Computed values

1. interstitial H2O (molecular or as 2 OH) in low-density amorphous InGaZnO<sub>4</sub> (ρ = 4.75 g/cm³), at a site beside a void where it rests at charge 0 as two hydroxyls, with O bonded to Zn at 2.03 Å, Zn at 2.07 Å, In at 2.20 Å, and O bonded to Zn at 1.95 Å, In at 2.19 Å, Fermi level at the conduction band minimum, against water vapour: HSE06 (relaxed in HSE06) (remark: a learned potential made the glass; not checked against measurements, and a related check on crystals missed; without dispersion; one site in one model; includes a lasting rearrangement of the glass) defect formation energy E^f[X^q] for q = 0 -1.43 eV
2. Rh(211) slab carrying adsorbed Rh(cyclo[CCH<sub>2</sub>CH<sub>2</sub>CHCHCH<sub>2</sub>CH<sub>2</sub>CH]): RPBE//rev-vdW-DF2 (remark: the same calculation in rev-vdW-DF2 missed its lab check) formation energy E<sub>f</sub> with respect to solid rhodium and gaseous CH<sub>4</sub> and H<sub>2</sub> 8.69 eV
3. C<sub>2</sub>H<sub>5</sub>* on Ru(0001): optB88-vdW//rev-vdW-DF2 (remark: the same calculation in rev-vdW-DF2 missed its lab check) ΔE<sub>form</sub> (ref. CH<sub>4</sub>(g) and H<sub>2</sub>(g)) 0.82 eV
4. cyclo[C(CH2CH3)CH2CHCHCHCH] adsorbed on Mo(111): rev-vdW-DF2 (remark: this method missed its lab check) ΔE<sub>form</sub> (ref. CH<sub>4</sub>(g) and H<sub>2</sub>(g)) 5.41 eV